the [CeF₃(OH)(H₂O)₂]⁻ anion in water (roughly octahedral, doublet) was studied in B3LYP-D4/C-PCM with no outer waters, where its highest harmonic wavenumber equals 3825 cm-1.

aqueous [Co(C2O4)(OH)(H2O)3] (octahedral, singlet, ligand bound by 2 carboxyl O; ligand, in any protonation state: oxalate) was studied in B3LYP-D4/C-PCM with no outer waters, where its highest harmonic wavenumber equals 3792 cm-1.

Within B3LYP-D4/C-PCM with no outer waters, [Hg(C₅H₇O₂)(OH)] in water (linear, singlet, ligand bound by 1 C; ligand, in any protonation state: acetylacetonate) is found to have a highest harmonic wavenumber of 3772 cm-1.

[Cr(C₆H₄O₂)(OH)(H₂O)₃] in water (octahedral, quartet, ligand bound by 2 phenolic O; ligand, in any protonation state: catecholate) was studied in B3LYP-D4/C-PCM with no outer waters, where its highest harmonic wavenumber equals 3814 cm-1.

Within B3LYP-D4/C-PCM with no outer waters, aqueous [Y(H3SiO4)(OH)(H2O)6]⁺ (square antiprismatic, singlet, ligand bound by 1 O, protonated at O ×3; ligand, in any protonation state: silicate) is found to have a highest harmonic wavenumber of 3840 cm-1.

the [LaBr(H₂O)₇]²⁺ complex in water (square antiprismatic, singlet) was studied in B3LYP-D4/C-PCM with no outer waters, where its highest harmonic wavenumber equals 3839 cm-1.

the [Au(NO₃)(OH)]⁻ anion in water (linear, singlet, ligand bound by 1 O; ligand, in any protonation state: nitrate) was studied in B3LYP-D4/C-PCM with no outer waters, where its highest harmonic wavenumber equals 3781 cm-1.

Within B3LYP-D4/C-PCM with no outer waters, [Pd(C₂HO₄)(H₂O)₃]+ (solvent: water) (square planar, singlet, ligand bound by 1 carboxyl O, protonated at carboxyl O; ligand, in any protonation state: oxalate) is found to have a highest harmonic wavenumber of 3770 cm-1.

Within B3LYP-D4/C-PCM with no outer waters, [WCl₅(H₂O)] in water (octahedral, doublet) is found to have a highest harmonic wavenumber of 3773 cm-1.

the [Mn(C₄H₃O₆)(H₂O)₃]⁻ anion in water (octahedral, sextet, ligand bound by 1 alcohol O and 2 carboxyl O, protonated at alcohol O; ligand, in any protonation state: L-tartrate) was studied in B3LYP-D4/C-PCM with no outer waters, where its highest harmonic wavenumber equals 3835 cm-1.

[Zr(C₄H₂O₄)(OH)₂(H₂O)₂] in water (distorted octahedral, singlet, ligand bound by 2 carboxyl O; ligand, in any protonation state: maleate) was studied in B3LYP-D4/C-PCM with no outer waters, where its highest harmonic wavenumber equals 3842 cm-1.

[Cu(H₂O₂)(O₂)(H₂O)₄]+ (solvent: water) (octahedral, triplet, ligand bound by 1 O and 1 OH, protonated at O and coordinated O; ligand, in any protonation state: peroxide) was studied in B3LYP-D4/C-PCM with no outer waters (remark: a ligand is largely a radical, so the oxidation state is only formal), where its highest harmonic wavenumber equals 3836 cm-1.

Within B3LYP-D4/C-PCM with no outer waters, aqueous [Zn(C2H3O2)3(H2O)3]⁻ (octahedral, singlet, ligand bound by 3 carboxyl O; ligand, in any protonation state: acetate) is found to have a highest harmonic wavenumber of 3801 cm-1.

Within B3LYP-D4/C-PCM with no outer waters, aqueous [Ru(C2H5O7P2)(OH)(H2O)2] (octahedral, triplet, ligand bound by 1 alcohol O and 2 phosphoryl O, protonated at phosphoryl O ×2; ligand, in any protonation state: 1-hydroxyethane-1,1-diphosphonate) is found to have a highest harmonic wavenumber of 3792 cm-1.

Within B3LYP-D4/C-PCM with no outer waters, [Ce(C₆H₆NO₆)(H₂O)₅] in water (distorted capped square antiprismatic, doublet, ligand bound by 1 amine N and 3 carboxyl O; ligand, in any protonation state: nitrilotriacetate) is found to have a highest harmonic wavenumber of 3841 cm-1.

Within B3LYP-D4/C-PCM with no outer waters, [Ru(C₂H₄NO₂)(OH)(H₂O)₃] in water (octahedral, singlet, ligand bound by 1 amine N and 1 carboxyl O; ligand, in any protonation state: glycinate) is found to have a highest harmonic wavenumber of 3819 cm-1.